KTeO2F (P1) / r2SCAN / hole self-trapping energy 0.76 eV / hole polaron level depth (ε_pol − E_VBM) 2.39 eV
Mg(IO3)2 (P21) / r2SCAN / hole self-trapping energy 0.53 eV / hole polaron level depth (ε_pol − E_VBM) 1.79 eV
In(SeO4)(OH) (Cc) / r2SCAN / hole self-trapping energy 1.07 eV / hole polaron level depth (ε_pol − E_VBM) 2.48 eV
hexagonal Y2O2S (P-3m1) / r2SCAN (remark: no self-trapped carrier was found) / hole self-trapping energy 0.00 eV
layered perovskite NaYTiO4 (P-42_1m) / r2SCAN / hole self-trapping energy 0.83 eV / hole polaron level depth (ε_pol − E_VBM) 2.04 eV
SrCa3O4 (Cmmm) / r2SCAN / hole self-trapping energy 0.31 eV / hole polaron level depth (ε_pol − E_VBM) 1.09 eV
CaSbO2I (Cmcm) / r2SCAN / hole self-trapping energy 0.11 eV / hole polaron level depth (ε_pol − E_VBM) 0.60 eV
Li2CaO2 (P-3m1) / r2SCAN / hole self-trapping energy 0.44 eV / hole polaron level depth (ε_pol − E_VBM) 1.46 eV
K3NaCr2O8 (P-3m1) / r2SCAN / hole self-trapping energy 0.69 eV / hole polaron level depth (ε_pol − E_VBM) 1.63 eV
RbCdCl3 (rubidium cadmium chloride) (Pnma) / r2SCAN / hole self-trapping energy 0.90 eV / hole polaron level depth (ε_pol − E_VBM) 2.68 eV / hole polaron hopping barrier 0.21 eV
KClF6 (R-3m) / r2SCAN / hole self-trapping energy 1.39 eV / hole polaron level depth (ε_pol − E_VBM) 3.19 eV
KBrF6 (potassium hexafluorobromate) (R-3m) / r2SCAN / hole self-trapping energy 1.19 eV / hole polaron level depth (ε_pol − E_VBM) 2.73 eV
Cs2SiF6 (cesium hexafluorosilicate) (Fm-3m) / r2SCAN / hole self-trapping energy 1.72 eV / hole polaron level depth (ε_pol − E_VBM) 5.99 eV
scheelite-type KTcO4 (I41/a) / r2SCAN / hole self-trapping energy 0.74 eV / hole polaron level depth (ε_pol − E_VBM) 2.13 eV
K4CaI6 (R-3c) / r2SCAN+rVV10 / hole self-trapping energy 0.68 eV / hole polaron level depth (ε_pol − E_VBM) 1.86 eV
Na5C2H3Cl5 (P2/m) / r2SCAN+rVV10 / hole self-trapping energy 0.46 eV / hole polaron level depth (ε_pol − E_VBM) 1.26 eV
NaAu(IO3)4 (C2) / r2SCAN / hole self-trapping energy 0.71 eV / hole polaron level depth (ε_pol − E_VBM) 2.02 eV
Na3MoO3N (Pmn2_1) / r2SCAN / hole self-trapping energy 0.76 eV / hole polaron level depth (ε_pol − E_VBM) 1.70 eV
LiInO2 (lithium indium oxide) (R-3m) / r2SCAN / hole self-trapping energy 0.54 eV / hole polaron level depth (ε_pol − E_VBM) 1.74 eV
Ba2AlNbO6 (barium aluminum niobate) (Fm-3m) / r2SCAN / hole self-trapping energy 0.30 eV / hole polaron level depth (ε_pol − E_VBM) 1.19 eV
PON (phosphorus oxynitride) (P3_2) / r2SCAN / hole self-trapping energy 0.57 eV / hole polaron level depth (ε_pol − E_VBM) 1.58 eV
Ba2Be4Al2O9 (P-62c) / r2SCAN / hole self-trapping energy 0.83 eV / hole polaron level depth (ε_pol − E_VBM) 2.24 eV
RbBiCl4 (P2/c) / r2SCAN+rVV10 / hole self-trapping energy 0.88 eV / hole polaron level depth (ε_pol − E_VBM) 2.69 eV
Mg2AlO2(BO3) (P2/m) / r2SCAN / hole self-trapping energy 0.77 eV / hole polaron level depth (ε_pol − E_VBM) 2.10 eV
Lu2ScO3Cl3 (C2/m) / r2SCAN+rVV10 / hole self-trapping energy 0.39 eV / hole polaron level depth (ε_pol − E_VBM) 1.52 eV
Cs2PdF6 (Fm-3m) / r2SCAN / hole self-trapping energy 0.88 eV / hole polaron level depth (ε_pol − E_VBM) 1.87 eV
Y2ScAlO6 (P2_1/c) / r2SCAN / hole self-trapping energy 0.45 eV / hole polaron level depth (ε_pol − E_VBM) 1.52 eV
NaInO2 (R-3m) / r2SCAN / hole self-trapping energy 0.40 eV / hole polaron level depth (ε_pol − E_VBM) 1.26 eV
CuGaCl4 (P-42c) / r2SCAN / hole self-trapping energy 0.21 eV / hole polaron level depth (ε_pol − E_VBM) 0.54 eV
RbKI2 (Fm-3m) / r2SCAN+rVV10 / hole self-trapping energy 0.47 eV / hole polaron level depth (ε_pol − E_VBM) 1.89 eV / hole polaron hopping barrier 0.08 eV